DFT results

Cd3STe2 (Imm2), -3% biaxial strain in the (001) plane / r²SCAN (remark: doubtful) / harmonic average of the effective mass of holes over crystal directions 0.225 mₑ
Ge2Sn3ZnO6 (P4mm) / rVV10 / harmonic average of the effective mass of holes over crystal directions 1.341 mₑ
BaHSI (P63mc) / GGA-PBEsol (remark: doubtful) / harmonic average of the effective mass of holes over crystal directions 2.612 mₑ
rhombohedral La₂O₆SnSr (No. 146), under biaxial strain of +2% in the (0001) plane / mBJ (remark: doubtful) / harmonic average of the effective mass of holes over crystal directions 1.957 mₑ